Calculated properties

formula, space group, theory, atomic volume [Å^3/atom]
Sr2Nb7O10, I4/mmm, DFT (r2SCAN), 13.4